Computed values

Task: estimate the vdW-DF2 result for N,N'-diisopropylformamidine adsorbed on bare Cu(111) (not dissociated, surface concentration 0.67E14 cm-2).
Answer: minimum N-Cu distance between adsorbate N and surface Cu 2.12 Å